r2SCAN meta-GGA run on SrO2 (strontium peroxide) in #205 finished: density = 4.17 g/cm3, formation energy ΔE_cp relative to the most competing phases = 110 meV atom⁻¹, cohesive energy (E_coh) = 4.48 eV/atom [measured: SrO2 (I4/mmm): density 4.78 g/cm³]
r2SCAN meta-GGA run on In2 Ti5 W3 in #65 finished: density = 9.90 g/cm3, formation energy ΔE_cp relative to the most competing phases = 33 meV atom⁻¹, cohesive energy (E_coh) = 5.37 eV/atom, density of states at the Fermi level = 0.65 per eV per atom